DFT results

## tetragonal (P42/nmc) Hf₀.₅Zr₀.₅O₂ doped with 6.25 at.% Ti (cation basis), polar-phase (111) in-plane lattice, ε_∥ = -1%, this phase in its lowest-energy epitaxial orientation, single quasirandom Hf₁₅Zr₁₅Ti₂O₆₄ supercell
r2SCAN+rVV10 results
remark: the tetragonal cell is distorted, and is tetragonal only on average
volume per cation site: 33.52 Å^3
(σ_xx + σ_yy)/2 with z along the plane normal, tensile positive: 0.0 GPa

## indium-doped wurtzite GaN (25% of cation sites), stress-free, single Ga₃₆In₁₂N₄₈ special quasirandom structure, collective polarization reversal through the hexagonal-BN-like intermediate
r2SCAN+rVV10 results
volume per cation at the transition state: 24.04 Å^3
c/a ratio at the transition state: 1.409
calculated VBM–CBM gap (at the transition state): 1.30 eV